DFT results

* Mg4 Sc1 in I4/mmm: r²SCAN L* value 88, a* value 0.00, CIE b* -2, metric chroma C*ab 2
* TaAgAl2 in P4/mmm: r²SCAN L* value 73, a* value -1, CIE b* -2, metric chroma C*ab 2
* Sb2 Sc1 Y3 in Immm: r²SCAN+rVV10 L* value 65, a* value 3, CIE b* -6, metric chroma C*ab 7
* HfPt3Al in C2/m: r²SCAN L* value 76, a* value 0.00, CIE b* 6, metric chroma C*ab 6
* Mg3 Sc2 in R-3m: r²SCAN L* value 87, a* value 0.00, CIE b* 4, metric chroma C*ab 4
* Hg4 K3 in Immm: r²SCAN L* value 58, a* value 19, CIE b* 3, metric chroma C*ab 19
* Ag2 In1 La2 in Cmmm: r²SCAN L* value 81, a* value -4, CIE b* 7, metric chroma C*ab 8
* Rh4 Si1 Sn1 Zn2 in P4/mmm: r²SCAN L* value 75, a* value 2, CIE b* 0.00, metric chroma C*ab 2
* CaLaZnAl in F-43m: r²SCAN L* value 84, a* value -4, CIE b* -4, metric chroma C*ab 5
* HfZrSi2 in Pmn21: r²SCAN L* value 75, a* value 2, CIE b* 5, metric chroma C*ab 6
* Ag1 Mg4 Sr1 Zn2 in R-3m: r²SCAN L* value 89, a* value 1, CIE b* 1, metric chroma C*ab 1
* Hf1 Na2 O6 Re1 in I4/m: r²SCAN L* value 35, a* value -4, CIE b* -18, metric chroma C*ab 19
* Cu1 Ga3 Mg3 in C2/m: r²SCAN L* value 81, a* value 2, CIE b* -9, metric chroma C*ab 9
* Al2 Pd8 Zn1 in Immm: r²SCAN L* value 82, a* value -1, CIE b* 2, metric chroma C*ab 2
* Mo1 Pd4 Pt5 in P4/mmm: r²SCAN L* value 88, a* value 0.00, CIE b* 3, metric chroma C*ab 3
* Cu3Se2 in R3m: r²SCAN L* value 54, a* value -10, CIE b* 0.00, metric chroma C*ab 10
* Ga1 Ir1 Pd1 Sc1 in F-43m: r²SCAN L* value 70, a* value 1, CIE b* 3, metric chroma C*ab 3
* Au6 Li5 Sn1 in Immm: r²SCAN L* value 89, a* value 0.00, CIE b* 2, metric chroma C*ab 2
* Ga1 Sn6 Sr2 in Amm2: r²SCAN L* value 83, a* value 1, CIE b* 5, metric chroma C*ab 5
* Ca3 Cu8 Ni1 in R-3m: r²SCAN L* value 82, a* value 2, CIE b* 6, metric chroma C*ab 6
* Au3 Ta1 in Pmmn: r²SCAN L* value 76, a* value 0.00, CIE b* 5, metric chroma C*ab 5
* Pt2 Rh1 W1 in I-4m2: r²SCAN L* value 84, a* value -4, CIE b* -1, metric chroma C*ab 4
* B1 C1 Ru2 Y1 in Cmcm: r²SCAN L* value 78, a* value 1, CIE b* 2, metric chroma C*ab 2
* Al1 Nb1 Ru2 in P4/mmm: r²SCAN L* value 80, a* value -1, CIE b* 2, metric chroma C*ab 2
* Al3 Zn4 in C2/m: r²SCAN L* value 94, a* value 0.00, CIE b* -1, metric chroma C*ab 1
* Ge1 Pd3 in I4/mcm: r²SCAN L* value 83, a* value -2, CIE b* 5, metric chroma C*ab 5
* Sr2Ga2Sn3 in Cmcm: r²SCAN L* value 79, a* value 0.00, CIE b* 2, metric chroma C*ab 2
* V5RhIr4 in P4/mmm: r²SCAN L* value 83, a* value -1, CIE b* -2, metric chroma C*ab 2
* In1 Pt2 Sc1 in Fm-3m: r²SCAN L* value 75, a* value 18, CIE b* 24, metric chroma C*ab 30
* Ni1 Pd2 Ta1 in I4/mmm: r²SCAN L* value 80, a* value 0.00, CIE b* -2, metric chroma C*ab 2
* Ge1 Pt8 Sr3 in R3m: r²SCAN L* value 78, a* value 0.00, CIE b* 1, metric chroma C*ab 1
* Cu9 La1 Sc2 in P6_3/mmc: r²SCAN L* value 80, a* value 4, CIE b* 13, metric chroma C*ab 13